When an Al atom (in C5H13AlO; bonded to O and 2 C, and to Ge of the surface) of reacted AlMe2(OiPr) (inserted into a surface Ge-Si bond) on Si0.5Ge0.5(100)-(2×1), with one H on each dimer atom (coverage 0.82 per nm²) is calculated with r2SCAN on r2SCAN+rVV10 geometries (remark: one random arrangement of the alloy; other products may be lower), the ground-state QTAIM charge of Al is 2.24 e, the atoms-in-molecules (AIM) charge on Al with the core vacancy present and its charge counted is 1.88 e and the Bader electron gain ΔN of the adsorbate in response to core ionization (overestimates the transferred charge) is 0.81.
When an Al atom (bonded to 3 N, and to 3 Ru of the surface) of intact adsorbed Al(NMe2)3 on clean Ru(0001) surface (coverage = 0.99/nm2) is calculated with r2SCAN on r2SCAN+rVV10 geometries, the ground-state QTAIM charge of Al is 2.31 e, the atoms-in-molecules (AIM) charge on Al with the core vacancy present and its charge counted is 2.02 e and the Bader electron gain ΔN of the adsorbate in response to core ionization (overestimates the transferred charge) is 1.15.